trigonal InHf2Ba3O9 in #164, Ca_Ba defect (site 1 of 2), substituted fraction x = 1/6
functional: hybrid DFT (HSE06)
remark: doubtful: it includes the strain energy of another functional's geometry
substitution energy: 0.62 eV

Pt2NiAl3 in R3m, Ga substituting for Al (site 1 of 3), 1 in 12
functional: DFT (r2SCAN)
substitution energy: 0.52 eV